Q: What does DFT-LDA give for barium-doped tetragonal Hf0.5Zr0.5O2 (space group P42/nmc) with Ba on 3.12% of its cation sites and compensating vacancies on 1.56% of its O sites (zero stress, one Zr16Hf15BaO63 special quasirandom structure (SQS)) (remark: the same calculation in r2SCAN+rVV10 missed its lab check; the tetragonal cell is distorted, and is tetragonal only on average)?
A: The mean static dielectric constant at fixed strain is 30.1, the lowest principal clamped static permittivity ε^S is 25.8, the intermediate principal static dielectric constant (strain-clamped) is 31.8 and the highest principal static relative permittivity at constant strain is 32.5.

Task: estimate the r²SCAN result for Hf0.5Zr0.5O2 (polar orthorhombic Pca2₁) doped with Lu on 6.25% of the cation sublattice and charge-balanced by vacancies on 1.56% of O sites ((111) growth plane, 0% biaxial strain, disorder represented by a single quasi-random Hf15Zr15Lu2O63 supercell) (remark: not checked against measurements).
Answer: mean static dielectric constant at fixed strain 23.3, out-of-plane static dielectric constant at fixed strain 22.9, tr(ε_∞)/3 4.80, static dielectric constant along the long a axis at fixed strain 20.2, clamped static relative permittivity along b 24.8 and static relative permittivity ε_r along the polar c-axis at constant strain 24.9

Q: What does HSE give for cerium-doped HfO2, monoclinic P21/c polymorph, 12.5% cation-site doping (zero stress, one Hf28Ce4O64 special quasirandom structure (SQS))?
A: The mean static dielectric constant at fixed strain is 18.7, the lowest principal clamped static permittivity ε^S is 16.2, the intermediate principal static dielectric constant (strain-clamped) is 19.1 and the highest principal static relative permittivity at constant strain is 20.9.

Q: What does r²SCAN+rVV10 give for Si-doped Pca21 ZrO2, 6.25% of cation sites, with (010)-layered dopants occupying adjacent cation planes in sequence (supercell of Zr30Si2O64, σ_ij = 0 for all components)?
A: The mean static dielectric constant at fixed strain is 28.0, the static dielectric constant along the long a axis at fixed strain is 20.7, the clamped static relative permittivity along b is 28.5 and the static relative permittivity ε_r along the polar c-axis at constant strain is 34.9.

Task: estimate the GGA-PBEsol result for anatase-type TiO2 with Ti-site co-doping by 2 Ga and 2 Ta per 8 formula units (space group C2/m, lowest-energy configuration sampled, fully relaxed at zero pressure, a ≤ b in the parent anatase frame, single domain, strain held fixed, 0 K) (remark: the same calculation in r2SCAN+rVV10 missed its lab check).
Answer: average total (electronic + ionic) dielectric constant 32.3, static dielectric tensor component ε_aa 39.5, static relative permittivity along the b axis 37.7 and ε_c(0) 19.8

Q: What does r²SCAN give for polar orthorhombic (Pca21) HfO2 with Ti on 6.25% of the cation sites ((001) film at -3% biaxial strain, one quasi-random Hf30Ti2O64 cell) (remark: not checked against measurements)?
A: The mean static dielectric constant at fixed strain is 21.0, the out-of-plane static dielectric constant at fixed strain is 22.2, the tr(ε_∞)/3 is 4.87, the static dielectric constant along the long a axis at fixed strain is 18.7, the clamped static relative permittivity along b is 21.9 and the static relative permittivity ε_r along the polar c-axis at constant strain is 22.2.

Task: estimate the DFT-LDA result for monoclinic (P21/c) ZrO2 with Sc on 12.5% of cation sites and F on 6.25% of anion sites (zero stress, one Zr28Sc4O60F4 special quasirandom structure (SQS)).
Answer: mean static dielectric constant at fixed strain 18.3, lowest principal clamped static permittivity ε^S 15.6, intermediate principal static dielectric constant (strain-clamped) 19.3 and highest principal static relative permittivity at constant strain 20.1

Q: What does HSE give for baddeleyite-type (P21/c) ZrO2 with Sn substituting 6.25% of the cations and uncompensated vacancies on 1.56% of the O sites (zero stress, one Zr30Sn2O63 special quasirandom structure (SQS)) (remark: not checked against measurements)?
A: The mean static dielectric constant at fixed strain is 19.9, the tr(ε_∞)/3 is 4.60, the lowest principal clamped static permittivity ε^S is 16.7, the intermediate principal static dielectric constant (strain-clamped) is 20.6 and the highest principal static relative permittivity at constant strain is 22.5.

Task: estimate the r²SCAN+rVV10 result for Hf0.5Zr0.5O2 (polar orthorhombic Pca2₁) doped with Ca on 6.25% of the cation sublattice and charge-balanced by vacancies on 3.12% of O sites ((001) growth plane, +2% biaxial strain, disorder represented by a single quasi-random Hf15Zr15Ca2O62 supercell) (remark: not checked against measurements).
Answer: mean static dielectric constant at fixed strain 24.9, out-of-plane static dielectric constant at fixed strain 26.6, tr(ε_∞)/3 4.75, static dielectric constant along the long a axis at fixed strain 21.3, clamped static relative permittivity along b 26.7 and static relative permittivity ε_r along the polar c-axis at constant strain 26.6

Task: estimate the r²SCAN result for monoclinic Hf0.5Zr0.5O2, space group P21/c (ε_xx = ε_yy = +2% referred to the polar phase's (011) plane, this phase's own lowest-energy orientation, one SQS realization, Hf16Zr16O64) (remark: not checked against measurements).
Answer: mean static dielectric constant at fixed strain 21.1, static permittivity normal to the film (at fixed strain, with its long axis at about 45° to the film's normal, its twofold axis in the film's plane and the normal within its obtuse angle) 22.5, tr(ε_∞)/3 4.92, lowest principal clamped static permittivity ε^S 18.4, intermediate principal static dielectric constant (strain-clamped) 22.0 and highest principal static relative permittivity at constant strain 22.8

Q: What does r²SCAN+rVV10 with PBEsol's Born charges and ε∞ give for rutile-structured TiO2 with Ti-site co-substitution of 2 Sc and 1 Mo per 8-f.u. supercell (T = 0 K, single domain, strain fixed at the zero-stress geometry, most favorable configuration found, SG Imm2, ideal rutile cell axes, a ≤ b) (remark: this method missed its lab check; the cell is polar, so this may be a frozen ferroelectric's response; undoped rutile TiO2 comes out much too soft)?
A: The average total (electronic + ionic) dielectric constant is 52.2, the static dielectric tensor component ε_aa is 53.6, the static relative permittivity along the b axis is 53.6 and the ε_c(0) is 49.3.

Task: estimate the DFT-LDA result for polar orthorhombic (Pca21) HfO2 with Ti on 25% of the cation sites (zero stress, one Hf24Ti8O64 special quasirandom structure (SQS)).
Answer: mean static dielectric constant at fixed strain 28.3, static dielectric constant along the long a axis at fixed strain 25.7, clamped static relative permittivity along b 32.6 and static relative permittivity ε_r along the polar c-axis at constant strain 26.7